crystal	space group	functional	result
Ti5In2Bi	#139	r2SCAN meta-GGA	occupation n_6s per Bi atom 1.6; centre of gravity of the occupied Bi 6s states with respect to the Fermi energy -12.12 eV; occupation n_6p per Bi atom 3.7; centre of gravity of the occupied Bi 6p states with respect to the Fermi energy -4.02 eV
CaHfGeO5	C2/c	r2SCAN meta-GGA	occupation n_5d per Hf atom 1.7; mean energy of the filled hafnium 5d states measured from the valence band edge -2.89 eV; occupation n_4s per Ge atom 0.5; mean energy of the filled germanium 4s states measured from the valence band edge -6.79 eV; occupation n_4p per Ge atom 1.0; mean energy of the filled germanium 4p states measured from the valence band edge -3.96 eV
MgCu5Al2	P4/mmm	r2SCAN meta-GGA	occupation n_3d per Cu atom 9.8; centre of gravity of the occupied Cu 3d states with respect to the Fermi energy -3.59 eV; occupation n_3p per Al atom 3.1; centre of gravity of the occupied Al 3p states with respect to the Fermi energy -3.67 eV
tantalum nitride	#189	r2SCAN meta-GGA	occupation n_5d per Ta atom 3.3; centre of gravity of the occupied Ta 5d states with respect to the Fermi energy -4.68 eV; occupation n_2p per N atom 4.1; centre of gravity of the occupied N 2p states with respect to the Fermi energy -6.37 eV
GdCdSn2	#123	r2SCAN meta-GGA	occupation n_5s per Sn atom 1.5; centre of gravity of the occupied Sn 5s states with respect to the Fermi energy -7.37 eV; occupation n_5p per Sn atom 2.8; centre of gravity of the occupied Sn 5p states with respect to the Fermi energy -2.87 eV
ordered ZrSe0.5S1.5	#31	r2SCAN+rVV10	occupation n_4d per Zr atom 2.6; occupation n_4p per Se atom 4.5; mean energy of the filled selenium 4p states measured from the valence band edge -1.96 eV; occupation n_3p per S atom 4.6; mean energy of the filled sulfur 3p states measured from the valence band edge -2.55 eV
Hf2ZrIn	#139	r2SCAN meta-GGA	occupation n_5d per Hf atom 3.0; centre of gravity of the occupied Hf 5d states with respect to the Fermi energy -1.45 eV; occupation n_4d per Zr atom 3.1; centre of gravity of the occupied Zr 4d states with respect to the Fermi energy -1.54 eV; occupation n_5s per In atom 1.1; centre of gravity of the occupied In 5s states with respect to the Fermi energy -6.32 eV
Ag2MnSbSe4	#31	r2SCAN+rVV10	occupation n_4d per Ag atom 9.8; centre of gravity of the occupied Ag 4d states with respect to the Fermi energy -3.68 eV; occupation n_3d per Mn atom 5.3; centre of gravity of the occupied Mn 3d states with respect to the Fermi energy -3.11 eV; occupation n_5s per Sb atom 1.8; centre of gravity of the occupied Sb 5s states with respect to the Fermi energy -9.58 eV
BaIn3Bi2	#12	r2SCAN+rVV10	occupation n_5p per Ba atom 6.0; centre of gravity of the occupied Ba 5p states with respect to the Fermi energy -14.13 eV; occupation n_5s per In atom 1.4; centre of gravity of the occupied In 5s states with respect to the Fermi energy -4.76 eV; occupation n_5p per In atom 1.8; occupation n_6s per Bi atom 1.8
Cs2Sn(NH2)6	P-3	r2SCAN+rVV10	occupation n_2p per N atom 4.4; mean energy of the filled nitrogen 2p states measured from the valence band edge -3.01 eV; occupation n_1s per H atom 0.4; mean energy of the filled hydrogen 1s states measured from the valence band edge -5.81 eV
Ag6Al	#148	r2SCAN meta-GGA	occupation n_4d per Ag atom 9.8; centre of gravity of the occupied Ag 4d states with respect to the Fermi energy -5.00 eV; occupation n_3p per Al atom 2.7; centre of gravity of the occupied Al 3p states with respect to the Fermi energy -3.33 eV
Ni4Pt	I4/m	r2SCAN meta-GGA	occupation n_3d per Ni atom 8.8; centre of gravity of the occupied Ni 3d states with respect to the Fermi energy -2.24 eV; occupation n_5d per Pt atom 9.0; centre of gravity of the occupied Pt 5d states with respect to the Fermi energy -4.15 eV